formula, symmetry, system, method, remark, result
Y8As3PS4, R-3m, "neutral As-on-S antisite (site 1 of 2), 32-atom cell, from the pure elements", SevenNet-0 (machine-learned potential), -, formation energy 1.15 eV
Ti2N2O, Cmc21, -, TM, doubtful, hole mass (harmonic mean over directions) 2.031 m_e
Ti2V2SiC2, C2/m, -, MACE-MPA-0 (machine-learned potential), doubtful: it relaxed to a cell whose proportions differ from the given one's by over 8%, shear modulus (Hill average) 69.30 GPa; Young's modulus (Hill average) 173.6 GPa; highest zone-centre vibration of the computed cell 592.8 cm⁻¹; energy of mixing from Ti2V2C3 and Ti2V2Si3 in the C2/m structure 171.8 meV/atom; Poisson's ratio (Hill average) 0.253; longitudinal speed of sound in a polycrystal 6.822 km/s
LaTaN2O, Pbcm, "(010) surface, 11.2 Å film", PBEsol, -, electron affinity 3.65 eV